DFT (PBEsol) run on Cr2Al (space group I4/mcm) finished: formation energy = 0.32 eV per atom; vs experimental value: Cr2Al (C11, I4/mmm): formation enthalpy -32.7 kJ/mol, or -0.113 eV/atom
HSE06 hybrid DFT run on V2Sn (space group I4/mmm), +4.5% biaxial strain in the (001) plane finished: computed band gap = 0.00 eV
HSE06 hybrid DFT run on triclinic Zn3SnCd6S2Te8 (space group P1) finished: formation energy = -0.54 eV per atom
DFT-LDA run on trigonal Hf2Zr2CN3 (space group P3m1), external pressure of 4.5 GPa finished: density of states within about 0.2 eV of the Fermi level = 0.259 states/eV per atom
MACE-MPA-0 (machine-learned potential) run on rhombohedral W4Cr9 (space group R-3m) finished: elastic constant C44 = 78.48 GPa, Poisson's ratio (Hill average) = 0.309, longitudinal speed of sound in a polycrystal = 5.146 km/s, transverse speed of sound in a polycrystal = 2.703 km/s, elastic Debye temperature = 381.1 K
HSE06 hybrid DFT run on cubic TaAg3 (space group Fm-3m) finished: computed band gap = 0.00 eV
HSE06 hybrid DFT run on cubic AuIn2 (space group Fm-3m) finished: density of states within about 0.2 eV of the Fermi level = 0.304 states/eV per atom, mean Fermi velocity = 13.86 10⁵ m/s
r2SCAN meta-GGA run on rhombohedral LaSn2NbO6 (space group R-3) finished: density = 6.131 g/cm³, mean distance to the nearest neighbour = 2.101 Å, lattice constant a = 6.317 Å, lattice constant c = 13.29 Å, mean distance from the Nb site to its 6 nearest neighbours = 2.003 Å